Calculated properties

## elpasolite MoNaCs₂Cl₆
DFT-PBE results
formation energy: -1.60 eV per atom